Task: estimate the GW (G₀W₀@r2SCAN) result for AuCuBi2O2S2 (P-4m2) (on the lattice of AgCuBi2O2S2).
Answer: calculated band gap 0.70 eV

Q: What does MACE-MPA-0 (machine-learned potential) give for orthorhombic Ni3TaSi5 (Imm2, orthorhombic)?
A: The lowest optical phonon frequency at Γ (imaginary shown as negative) is 94.18 1/cm.

Q: What does r²SCAN give for BaCoSe2O8 (R-3) (spins parallel)?
A: The highest spin magnetic moment among all atomic sites is 2.597 μ_B.

Q: What does r2SCAN+D3(BJ) give for Sb2S2Se (R-3m)?
A: The G_Hill is 22.40 GPa, the isotropic Young's modulus in the Voigt–Reuss–Hill (VRH) scheme is 55.80 GPa, the elastic modulus C11 is 95.51 GPa, the elastic modulus C12 is 31.43 GPa and the elastic modulus C13 is 18.72 GPa.

Task: estimate the MACE-MPA-0 (machine-learned potential) result for tetragonal TaNb4C4 (I4/m, tetragonal).
Answer: lowest optical phonon frequency at Γ (imaginary shown as negative) 93.72 1/cm

Task: estimate the v2-sregTM result for hexagonal TiB2 (+1.2% [11-20] uniaxial strain).
Answer: density of electronic states g(E) within roughly 0.2 eV on either side of the Fermi level 0.134 states/eV per atom

Q: What does HSE give for cubic InRhRuTi (F-43m, cubic)?
A: The volume per atom is 15.2 Å^3/atom.

Q: What does PET-OMat-S (machine-learned potential) give for Hf2PtNi (P21/m)?
A: The volume per atom is 17.6 Å^3/atom.